Calculated properties

Formula  System  Functional  Remark  net number of W atoms deposited per unit area per cycle at 300 °C [atoms/nm²]  net number of W atoms deposited per unit area per cycle at 400 °C [atoms/nm²]
thermal-mode ALD W on W(110) (precursor: WO$_2$Cl$_2$, co-reactant: H$_2$O)  doses: 10 Pa for 2 s then 100 Pa for 10 s, with 5 s purges  a mean-field microkinetic model on RPBE//rev-vdW-DF2 (worse than guessing on published processes)  this model missed its lab check; saturation is unsure, as dense layers rebuild the surface; no growth of W, with solid W17O47 favoured; that may be false, as this functional puts deposition too far uphill  0.00  0.00